First-principles data

crystal  symmetry  method  calculated energy band gap [eV]
Ba₄Sr₃MgGe₄  Pm  evGW0@r²SCAN  0.24